Within HSE06 ΔSCF on r2SCAN+rVV10 geometries, a surface Ge atom (bonded to 3 Ge, and to Ga of the adsorbate; 0.1 Å above the adsorbate-free surface's top heavy atom) beside the adsorbed product of the step Ge-H* + GaMe3 → Ge-GaMe2* + CH4 on H–Ge(100)(2×1) with one Ge–H bond per dimer atom (adsorption density 0.78 nm⁻²) (remark: its lab check passed, but had no case like this; a 3p hole stands in for the 3d one; the product may have lower forms) is found to have an EB(Ge 3d5/2) (adsorbate-free surface E_vac = 0, calibrated to one experimental line) of 33.54 eV and a ΔBE(Ge 3d5/2) vs. the substrate peak of -0.17 eV.